HISS run on alpha-Al2O3 [R-3c], Al self-interstitial, net spin 0 μB at charge +1 and 1 μB at charge 0, in a metastable form at charge +1 (remark: a lower electronic state was found; such values missed their lab check) finished: vertical photoionization energy for electron emission from charge state 0 = 4.35 eV, vertical PL energy, valence band hole captured by the defect at q = 0 = 5.09 eV
HSE06 hybrid DFT run on rutile TiO2 [P42/mnm], Co on Ti's site, net spin 3 μB at charge +2 and 2 μB at charge +1 (remark: the same atoms are lower as another defect; one charge is never the lowest (negative U); depends on the cell's size; the host also self-traps holes; such energies were too low in their lab check) finished: vertical optical transition energy for hole ionization at q = +2 = 1.65 eV
r2SCAN meta-GGA run on monoclinic HfO2 [P21/c], N–vacancy defect pair (N_O–Vac_O), on the O site with 4 Hf neighbours at a mean 2.20 Å and the O site with 3 Hf neighbours at a mean 2.08 Å, net spin 1 μB at charge 0 and 0 μB at charge -1, in a metastable form at charge -1 (remark: such energies were too low in their lab check) finished: vertical photoionization energy for electron emission from charge state -1 = 1.78 eV
r2SCAN meta-GGA run on alpha-quartz SiO2 [P3221], C–F defect pair (C_Si–F_O), net spin 1 μB at charge 0 and 0 μB at charge -1, in a metastable form at charge -1 (remark: it has rearranged away from the named sites; such energies were too low in their lab check) finished: vertical photoionization energy for electron emission from charge state -1 = 3.03 eV, vertical PL energy, valence band hole captured by the defect at q = -1 = 3.58 eV
HISS run on bixbyite In2O3, Mg substitutional on In, on the In site with 6 O neighbours at a mean 2.19 Å, net spin 2 μB at charge +1 and 1 μB at charge 0 (remark: the same atoms are lower as another defect; the host also self-traps holes; such values missed their lab check) finished: vertical optical transition energy for hole ionization at q = +1 = 2.34 eV
r2SCAN meta-GGA run on monoclinic Ga2O3, As substitutional on Ga, on the Ga site with 4 O neighbours at a mean 1.84 Å, net spin 0 μB at charge +2 and 1 μB at charge +1 (remark: one charge is never the lowest (negative U); such energies were too low in their lab check) finished: vertical photoionization energy for electron emission from charge state +1 = 2.38 eV
HSE06 hybrid DFT run on ordered Hf0.5Zr0.5O2 [Pc], F–H defect pair (F_O–H_i), on the O site with 1 Hf + 2 Zr neighbours at a mean 2.11 Å, net spin 0 μB at charge 0 and 1 μB at charge -1 (remark: one charge is never the lowest (negative U); such energies were too low in their lab check) finished: vertical photoionization energy for electron emission from charge state -1 = 1.32 eV
DD-r²SCAN run on monoclinic ZrO2 [P21/c], Cl on O's site, on the O site with 3 Zr neighbours at a mean 2.09 Å, net spin 1 μB at charge +2 and 0 μB at charge +1 (remark: one charge is never the lowest (negative U); the host also self-traps holes; such values missed their lab check) finished: vertical optical transition energy for hole ionization at q = +2 = 2.23 eV
r2SCAN meta-GGA run on GaAs (gallium arsenide), O substitutional on As, net spin 0 μB at charge +1 and 1 μB at charge 0 (remark: one charge is never the lowest (negative U); such energies were too low in their lab check) finished: vertical photoionization energy for electron emission from charge state 0 = 0.58 eV, vertical PL energy, valence band hole captured by the defect at q = 0 = 0.37 eV
HSE06 hybrid DFT run on 4H-SiC, Ge–vacancy defect pair (Ge_Si–Vac_C), on the hexagonal site of Si and the quasi-cubic site of C, net spin 1 μB at charge -1 and 0 μB at charge -2 (remark: such energies were too low in their lab check) finished: vertical photoionization energy for electron emission from charge state -2 = 1.00 eV, vertical PL energy, valence band hole captured by the defect at q = -2 = 2.14 eV
r2SCAN meta-GGA run on α-BeO, O vacancy defect, net spin 0 μB at charge 0 and 1 μB at charge -1 (remark: one charge is never the lowest (negative U); such energies were too low in their lab check) finished: vertical photoionization energy for electron emission from charge state -1 = 2.49 eV, vertical PL energy, valence band hole captured by the defect at q = -1 = 6.07 eV
HISS run on AlN (aluminum nitride), Al self-interstitial, net spin 1 μB at charge 0 and 0 μB at charge -1, in a metastable form at charge -1 (remark: such values missed their lab check) finished: vertical photoionization energy for electron emission from charge state -1 = 1.64 eV, vertical PL energy, valence band hole captured by the defect at q = -1 = 4.98 eV
HISS run on Ge, Bi–C defect pair (Bi_Ge–C_Ge), net spin 0 μB at charge +1 and 1 μB at charge 0 (remark: such values missed their lab check) finished: vertical photoionization energy for electron emission from charge state 0 = 1.03 eV
DD-r²SCAN run on cubic Y2O3 [Ia-3], Co on Y's site, on the Y site with 6 O neighbours at a mean 2.28 Å, net spin 5 μB at charge +3 and 6 μB at charge +2 (remark: the same atoms are lower as another defect; may be a broken-symmetry spin state; the spin is unsure; a lower electronic state was found; the host also self-traps holes; such values missed their lab check) finished: vertical optical transition energy for hole ionization at q = +3 = 2.43 eV
HISS run on sinoite (Si2N2O), Cr substitutional on Si, net spin 3 μB at charge -3 and 4 μB at charge -4 (remark: one charge is never the lowest (negative U); the same atoms are lower as another defect; the spin is unsure; an unsure charge correction; such values missed their lab check) finished: vertical photoionization energy for electron emission from charge state -4 = 1.70 eV, vertical PL energy, valence band hole captured by the defect at q = -4 = 5.73 eV
HISS run on cubic Sc2O3, H interstitial defect, net spin 0 μB at charge +1 and 1 μB at charge 0 (remark: one charge is never the lowest (negative U); such values missed their lab check) finished: vertical photoionization energy for electron emission from charge state 0 = 6.24 eV, vertical PL energy, valence band hole captured by the defect at q = 0 = 0.42 eV
HISS run on diamond cubic Si [Fd-3m], Bi on Si's site next to interstitial F, net spin 0 μB at charge +2 and 1 μB at charge +1 (remark: one charge is never the lowest (negative U); the pair isn't bound at some charges; such values missed their lab check) finished: vertical photoionization energy for electron emission from charge state +1 = 0.61 eV, vertical PL energy, valence band hole captured by the defect at q = +1 = 0.81 eV
r2SCAN meta-GGA run on rhombohedral LaAlO3 [R-3c], Sb substitutional on Al, net spin 1 μB at charge +1 and 0 μB at charge 0 (remark: one charge is never the lowest (negative U); such energies were too low in their lab check) finished: vertical photoionization energy for electron emission from charge state 0 = 2.66 eV, vertical PL energy, valence band hole captured by the defect at q = 0 = 1.73 eV
r2SCAN meta-GGA run on ZnO (zinc oxide), Sn substitutional on Zn, net spin 0 μB at charge +2 and 1 μB at charge +1 (remark: one charge would lose its carrier to a band; depends on the cell's size; such energies were too low in their lab check) finished: vertical photoionization energy for electron emission from charge state +1 = 0.32 eV, vertical PL energy, valence band hole captured by the defect at q = +1 = 0.93 eV